Calculated properties

formula & symmetry & system & functional & result \\
\hline
ordered ZrS$_{1.5}$Te$_{0.5}$ & R$\bar{3}$m, #166 & - & SevenNet-l3i5 (machine-learned potential) & frequency of the lowest Γ-point optical mode (negative values denote imaginary frequencies) 46.17 cm⁻¹ \\
SrCaTi2O6 & I-42m & -3.6% biaxial strain in the (001) plane & r²SCAN+D3(BJ)-ATM & frequency of the lowest Γ-point optical mode (negative values denote imaginary frequencies) -136.3 cm⁻¹; average ε$_{∞}$ 5.631; polarization-averaged long-wavelength refractive index 2.373; birefringence n$_{∥}$ − n$_{⊥}$ relative to the optic axis -0.048 \\